According to LAK on r2SCAN geometries, an O atom (bonded to 3 Ga at 1.86 to 1.95 Å) in amorphous In-Ga-O with In:Ga = 2:1 (defect-free quenched configuration #1) (remark: such values missed their lab check; a learned potential made the glass) has a quadrupole coupling C_Q of ¹⁷O of 5.03 MHz.
At the DD-PBE0 on HSE06 geometries level, Pt at a substitutional site neighboring a C interstitial (Pt_Si–Cᵢ) in Si (charge -1, spin 1/2, about Cs symmetry, nucleus: Si with 4 Si at 2.30 to 2.36 Å, 3.36 Å from the atom with the most spin, mean of 2 alike) (remark: the isotropic part lacks core polarization) shows an isotropic ²⁹Si hyperfine coupling a of -23.5 MHz and an axial ²⁹Si hyperfine coupling b (A∥ = a + 2b) of -3.44 MHz.
According to GGA-PBEsol, Ta₂Si in I4/mcm (remark: not checked against measurements) has a squared Drude plasma energy (along a) of 9.80 eV² and a squared Drude plasma energy (along c) of 15.5 eV².
According to LC-ωPBE-D3(BJ)/SMD//B3LYP-D4, the aqueous cleavage of the Si-O bond of SiF3-OSi(NH2)3 (a cluster model of silicon oxynitride) by HF (3 further explicit waters, etchant at 1 mol/L, associative path) (remark: this method missed its lab check) has a Gibbs energy of the reactant complex relative to the separated reactants (25 °C) of 7.4 kJ/mol, a Gibbs energy of the first intermediate relative to the separated reactants (adduct, 25 °C) of -16.9 kJ/mol, a Gibbs energy of the second transition state relative to the separated reactants (2 H transfers, 25 °C) of -11.5 kJ/mol, a Gibbs energy of the second intermediate relative to the separated reactants (adduct, 25 °C) of -31.7 kJ/mol, a Gibbs energy of the third transition state relative to the separated reactants (Si-F forms and H transfer, 25 °C) of 6.4 kJ/mol and a Gibbs energy of the third intermediate relative to the separated reactants (adduct, 25 °C) of -28.0 kJ/mol.
At the HSE06 on r2SCAN geometries level, an O atom (bonded to 1 In, 1 Ga and 2 Zn at 1.89 to 2.15 Å) in amorphous InGaZnO₄ (a-InGaZnO₄) (defect-free quenched configuration #6) (remark: such values missed their lab check; a learned potential made the glass) shows a quadrupole coupling C_Q of ¹⁷O of 3.82 MHz.
According to r2SCAN+rVV10, O at the Sb position (OSb) in AlSb has a distance from the O atom to its nearest neighbour, Al (charge 0) of 1.92 Å, a displacement of the O atom from the lattice site (charge 0) of 0.68 Å, a distance from the O atom to its nearest neighbour, Al (charge -1) of 1.88 Å and a displacement of the O atom from the lattice site (charge -1) of 0.87 Å.
According to ωB97X-D3(BJ), gaseous VCl3(OEt)⁺ (singlet, cation of: trichloro(ethoxo)vanadium) has a zero-point energy of 2.069 eV.
At the r²SCAN level, a H interstitial neighboring an O interstitial (Hᵢ–Oᵢ) in quartz (SiO₂) in P3₂21 (ground-state configuration in each charge state) (remark: not checked against measurements) shows a lowest principal value of the elastic dipole (positive if it expands the crystal) (charge -1, Fermi level at the valence band top) of 2.2 eV, a middle principal value of the elastic dipole (positive if it expands the crystal) (charge -1, Fermi level at the valence band top) of 6.1 eV and a highest principal value of the elastic dipole (positive if it expands the crystal) (charge -1, Fermi level at the valence band top) of 8.1 eV.
At the LDA level, polar orthorhombic (Pca21) ZrO2 with Sr on 3.12% of the cation sites and compensating vacancies on 1.56% of the O sites (clamped to the polar phase's (001) plane at +2% biaxial strain, in its own lowest orientation, one quasi-random Zr31SrO63 cell) (remark: not checked against measurements) shows a shortest edge of the pseudocubic cell of 4.956 Å, a middle edge of the pseudocubic cell of 5.122 Å and a longest edge of the pseudocubic cell of 5.327 Å.
According to r2SCAN-D4//rev-vdW-DF2, the sublimation 2 CrO2F2(s) → Cr2F4O4(g) (layered structure, space group P21/c, 4 formula units per primitive cell) (remark: the same calculation in rev-vdW-DF2 missed its lab check on differences between like compounds; the volume may be wrong, to judge by measurements; the crystal's bond lengths may be wrong, to judge by measurements) has a static sublimation energy (no vibrations) of 104.5 kJ/mol and a sublimation enthalpy at 298 K of 98.6 kJ/mol.
According to r2SCAN+rVV10, the etch step (*Ge)3GeF + HF(g) → (*Ge)2GeF2 + *GeH (HF breaking the Ge-Ge back bond) on H-terminated Ge(111) (one H per surface Ge atom) (computational cell spanning 1.25 nm² in the surface plane) has a zero-point correction to the activation barrier (from the adsorbed state) of -0.15 eV, a zero-point correction to the transition-state energy (relative to the separated reactants) of -0.07 eV, a zero-point correction to the adsorption energy before reaction of 0.08 eV and a zero-point correction to the reaction energy (from the separated reactants to the product) of 0.01 eV.
At the HSE level, Cu at the Zn position neighboring a Zn monovacancy (CuZn–VZn) in ZnO (charge -1, spin 1, about Cs symmetry, nucleus: Cu with 4 O at 1.82 to 1.93 Å, part of the defect and with the most spin) (remark: transition-metal guests' couplings missed their lab check; the orbital term is left out, and may be large) shows an axial ⁶³Cu hyperfine coupling b (A∥ = a + 2b) of -34.7 MHz.
According to transition-state theory on r2SCAN+rVV10, one H2 molecule in fluorosilicate glass (SiOF) with 7% F (modelled as Si36F8O68) (at one cell's bottleneck, in a ring of 12 Si and 12 O atoms, centred 2.5 Å from the nearest atom of the undisturbed glass, closest contact H to O 2.39 Å) (remark: not checked against measurements; the glass is a bond-switching model; uncertain by an order of magnitude or more; a real film may be far more permeable) has a log10 of the permeability in mol/(m s Pa) (that cell's, dilute gas, 25 °C) of -13.6, a log10 of the permeability in mol/(m s Pa) (that cell's, dilute gas, 200 °C) of -13.0, a log10 of the permeability in mol/(m s Pa) (that cell's, dilute gas, 400 °C) of -12.7 and a log10 of the permeability in mol/(m s Pa) (that cell's, dilute gas, 900 °C) of -12.2.
According to ωB97M-V/SMD//B3LYP-D4 with no outer waters, F⁻ binding to [TiF₂(H₂O)₄]⁺ in water (giving [TiF₃(H₂O)₃] + H₂O) (remark: this method missed its lab check; the method's mean absolute error on like measurements is 8.1 log units) has a log10 of the binding constant at 25 °C of 16.6 and a standard Gibbs energy of reaction at 25 °C of -94.9 kJ/mol.
According to r2SCAN+rVV10, the ligand transfer F* + Hhfac → hfac* + HF, which hands hfac to a top In atom (originally bonded to 3 O and 3 F) on fluorinated bixbyite In2O3(111), with 3.4 F per nm² (1.78 nm² cell) (remark: not checked against measurements; the ligand ends on another atom) has a reaction energy (from the separated reactants to the separated products) of -0.42 eV.
At the r2SCAN ΔSCF level, a Mo atom (bonded to 13 Mo at 2.55 to 3.23 Å; 2.2 Å into the electrode from the electrode's outer plane) in a stack of metal-insulator-metal stack (monoclinic HfO₂(010), Mo(110) electrodes, O excess of 5.6 atoms/nm²) (remark: atoms' shifts narrowly missed their lab check; one small model of the interface) shows a core-level Mo 3d5/2 binding energy (from the Fermi level, calibrated to one measured line) of 228.08 eV and a core-level Mo 3d binding-energy shift (relative to the mean line inside the electrode) of -0.06 eV.
According to harmonic transition-state theory on r2SCAN+rVV10//rev-vdW-DF2, CH₃CH₂CH₃_ads → CH₃CH₂CH₂_ads + H_ads on silicon-terminated CoSi₂(111) (remark: the same calculation in rev-vdW-DF2 missed its lab check on barriers) has a log10 of the forward rate constant in s⁻¹ (200 °C) of 1.4, a log10 of the forward rate constant in s⁻¹ (300 °C) of 3.2, a log10 of the forward rate constant in s⁻¹ (400 °C) of 4.5, a log10 of the backward rate constant in s⁻¹ (300 °C, per site at unit coverages) of 0.6 and a log10 of the reaction probability per collision from the gas (300 °C) of -9.5.
At the r2SCAN with half a core hole level, an O atom (neighbours Ga at 1.86 Å (which has 5 O), Zn at 1.91 Å (4 O), In at 2.06 Å (5 O); 2.53 Å from the defect) at an O vacancy (charge +2; the missing O was bonded to 1 In and 2 Ga; nearest metals In at 1.8 Å, Ga at 1.9 Å, Ga at 2.2 Å, Ga at 3.5 Å and Zn at 3.7 Å) in amorphous phase of In-Ga-Zn-O with 1:2:1 cation stoichiometry (broadening of 1 eV, energy axis shifted so the ZnO peak matches experiment) (remark: not checked against measurements; a learned potential made the glass; includes a lasting rearrangement of the glass) shows a peak cross-section of the O K-edge absorption (1st of 6 peaks) of 0.83 Mb, a peak cross-section of the O K-edge absorption (2nd of 6 peaks) of 0.80 Mb, a peak cross-section of the O K-edge absorption (3rd of 6 peaks) of 0.82 Mb, a peak cross-section of the O K-edge absorption (4th of 6 peaks) of 0.89 Mb, a peak cross-section of the O K-edge absorption (5th of 6 peaks) of 0.72 Mb and a peak cross-section of the O K-edge absorption (6th of 6 peaks) of 0.41 Mb.
According to r²SCAN, Nb at a Σ = 13 (431)[-111] symmetric tilt GB in body-centred cubic Mo (solute on the Mo site 2.9 Å away from the interface plane, boundary area of 1.01 nm² per solute atom) (remark: this method missed its lab check) has a segregation energy from a substitutional site in bulk Mo (negative if bound) of 0.09 eV.
According to ωB97M-V//ωB97X-D3(BJ), removal of one neutral CO fragment from the free AuCl(CO)⁻ ion to leave AuCl⁻ (remark: not checked against measurements) has a dissociation energy at 0 K of 0.93 eV.
At the scalar-relativistic PBE0 level, an isolated pair of neutral S and Hg atoms (lowest electronic state found, head-on collision, by centre-of-mass energy) (remark: not checked against measurements) shows a distance of closest approach (at 1000 eV) of 0.604 Å and a distance of closest approach (at 3000 eV) of 0.4231 Å.
According to r²SCAN, the Ti_Ru–Ti_Ru defect pair in Ru in P6₃/mmc (2.81 Å pair in a 96-site cell, parent sites 2.65 Å apart, 4 host atoms common to both first shells) has a change in the relaxation volume on pairing of 0.3 Å³, a largest displacement of a host atom of 0.03 Å, a Bader charge of Ti of 1.40 e, a shortest Ti-Ru distance of 2.60 Å and a displacement of Ti off the lattice site of 0.08 Å.
At the r2SCAN + T-matrix and Boltzmann transport level, a Fe interstitial (Feᵢ) in cubic diamond (C) (neutral defect with 2 unpaired electrons, concentration 1 × 10²⁰ cm⁻³) (remark: this method missed its lab check; leaves out scattering by the defect's spin or reorientation) shows a mean phonon-defect scattering rate (4 THz) of 3.6 ns⁻¹, a mean phonon-defect scattering rate (6 THz) of 45 ns⁻¹, a mean phonon-defect scattering rate (8 THz) of 500 ns⁻¹, a mean phonon-defect scattering rate (12 THz) of 180 ns⁻¹, a mean phonon-defect scattering rate (16 THz) of 220 ns⁻¹ and a mean phonon-defect scattering rate (24 THz) of 210 ns⁻¹.
According to dielectric-dependent range-separated hybrid r2SCAN, Fe interstitial within a freestanding 2H-MoTe₂ monolayer (remark: such values missed their lab check) has a transition level above valence band (0/-1) of 1.62 eV, a transition level below conduction band (0/-1) of 0.29 eV and a transition level relative to the vacuum level (0/-1) of -3.78 eV.
At the PBEsol with a finer k-mesh on r2SCAN+rVV10 geometries level, a ferroelectric o-phase (Pca21) Hf₀.₅Zr₀.₅O₂ (001) layer between two grounded Mo (110) contacts (8 cation planes thick, ordered alloy, bcc Mo strained to fit the film, abrupt single-domain model, polarization counted from cubic fluorite, with 1/6 O removed for each outermost cation at its top interface, polarized toward the top interface) (remark: not checked against measurements; includes any change in the interface's reconstruction) shows an energy change from the stoichiometric interface (relative to O2 at 0 K, uncorrected) of 4.01 eV per O removed.
According to a mean-field microkinetic model on r2SCAN+rVV10//rev-vdW-DF2 (worse than guessing on published processes), Rh thermal ALD on Rh(111) with Rh(acac)(COD) as the precursor and H₂ as the co-reactant (doses: 10 Pa for 2 s then 100 Pa for 10 s, with 5 s purges, acac: acetylacetonate, cod: 1,5-cyclooctadiene) (remark: this model missed its lab check; the model has no sink for the precursor's carbon, so any that stays limits growth; the slab's lower magnetic state isn't used; no growth of Rh; that may be false, as this functional puts deposition too far uphill) has a net Rh growth per cycle (100 °C) of 0.00 atoms/nm².
According to ωB97M-V//PBE0-D3(BJ) in PySCF, the gas-phase reaction Al(iPr-amd)Cl2 → Al(CH3)Cl2 + CH3CH(CH3)NC(CH3)NCHCH3 (iPr-amd: N,N'-diisopropylacetamidinate) (remark: this method missed its lab check on main-group barriers; the saddle lies below the separated products; a bond opens before this saddle, over an unknown barrier) has an activation enthalpy at 298 K (one step) of 252.8 kJ/mol.
At the ωB97M-V without VV10//ωB97X-D3(BJ) level, gaseous ZnMe(O2CH) (name: (formato)(methyl)zinc) shows a dipole moment of 0.17 D.
According to r2SCAN+rVV10, wurtzite GaN co-doped with Zn (16.7% of cation sites) and Sn (16.7% of cation sites) (stress-free, Ga₃₂Zn₈Sn₈N₄₈ SQS supercell, one configuration, monodomain) (remark: not checked against measurements) has a piezoelectric constant e33 of 0.95 C/m², a piezoelectric constant e31 of -0.50 C/m², a piezoelectric constant e15 of -0.34 C/m² and a piezoelectric constant e31,f of a clamped film of -0.76 C/m².
At the r2SCAN + one-dimensional multiphonon theory with HSE06 coupling level, Cu at the Hf position (CuHf) in monoclinic HfO₂ in P2₁/c (total spin moment of 1 μB in the -2 charge state and 0 μB in the -3 charge state) (remark: other routes probably dominate; such values missed their lab check badly, and real capture can be far faster) shows a direct multiphonon capture cross-section at 300 K (electron capture at charge -2) of 8.5e-22 cm².
At the r²SCAN level, an O atom (bonded to 2 In and 2 Zn; 3.64 Å from the defect) at an O vacancy holding one H (charge +1; as H on metal; the missing O was bonded to 2 In, 1 Ga and 1 Zn; nearest metals Zn at 1.8 Å, In at 2.0 Å, In at 2.1 Å, Ga at 2.8 Å and Ga at 3.5 Å) in amorphous phase of In-Ga-Zn-O with 3:1:2 cation stoichiometry (remark: not checked against measurements; a learned potential made the glass; without the cell's charged background, about 0.2 eV higher per unit of positive charge; with the core hole its sign may differ) shows an initial-state O 1s binding-energy shift (relative to its element's mean in the defect-free film) of -0.16 eV and an initial-state O 1s binding-energy shift (relative to the same atom without the defect) of -0.11 eV.
At the DD-RSH-CAM level, a K interstitial (Kᵢ) in 3C-SiC in F-43m (remark: a lower state may be missing; this method missed its lab check) shows a transition level above valence band (+1/0) of 2.13 eV and a transition level below conduction band (+1/0) of 0.31 eV.